Computed values

SiMe3(NMe2) adsorbed on amorphous SiO2 with 4.1 OH per nm², non-dissociative adsorption, θ = 0.69 nm⁻² by CCSD(T)-corrected RPA+rSE//r²SCAN+rVV10 (remark: not checked against measurements; one small patch, and a learned potential made the glass; the surface is metastable, as it has a lower form) -> binding energy to the surface (negative if bound) -0.94 eV
BCl₃-adsorbed hydroxylated α-Al₂O₃ (0001) surface, 15.3 bridging OH groups/nm², non-dissociative adsorption, θ = 0.73 nm⁻² by RPBE-D3//r²SCAN+rVV10 (remark: not checked against measurements; a bond of the surface opens) -> binding energy to the surface (negative if bound) -1.31 eV
AlMe2Cl adsorbed on bare Si(100), with buckled dimers (p(2×2)), non-dissociative adsorption, θ = 0.85 nm⁻² by CCSD(T)-corrected RPA+rSE//r²SCAN+rVV10 (remark: not checked against measurements; partly dissociated, with a bond stretched by over 18%; counts from the monomer, though the vapour can be largely dimers; at best metastable, as a reacted form is lower in r2SCAN+rVV10) -> binding energy to the surface (negative if bound) -1.96 eV
SiMe2(NMe2)2 adsorbed on fluorinated monoclinic HfO2(001), with 7.6 bridging F per nm², non-dissociative adsorption, θ = 0.95 nm⁻² by RPBE-D3//r²SCAN+rVV10 (remark: not checked against measurements; one of several forms of this termination; the surface is metastable, as it has a lower form) -> binding energy to the surface (negative if bound) -1.06 eV